DFT results

## B1 MgO, Tc substitutional on Mg (TcMg), charge +2, spin 3/2, about Oh symmetry, nucleus: Mg with 6 O at 2.05 to 2.15 Å, 3.04 Å from the atom with the most spin, mean of 12 alike
DD-PBE0 on HSE06 geometries results
remark: the isotropic part lacks core polarization
²⁵Mg isotropic hyperfine coupling constant: -0.49 MHz
axial component b of the ²⁵Mg hyperfine tensor (A∥ = A_iso + 2b): -0.17 MHz